ScBi2FeO6 (R3), -1.5% uniaxial strain along [0001]; PET-OMat-S (machine-learned potential) (remark: not the ground state; without LO-TO splitting); highest phonon wavenumber at q = 0 (without LO–TO splitting): 636 cm^-1